Computed values

Q: What does DFT (r2SCAN) give for beta-TiPt (remark: doubtful: it includes the strain energy of another functional's geometry)?
A: The formation energy is -0.84 eV per atom.

Q: What does MACE-MPA-0 (machine-learned potential) give for HgMgSe$_2$ (P3m1, No. 156)?
A: The formation energy is -0.73 eV per atom.

Q: What does PW91 give for Al4AsPSb2 (P1) (remark: doubtful: it includes the strain energy of another functional's geometry)?
A: The formation energy is -0.37 eV per atom.

Q: What does DFT-LDA give for YGaN$_2$ (I4$_1$/amd, No. 141)?
A: The formation energy is -1.16 eV per atom.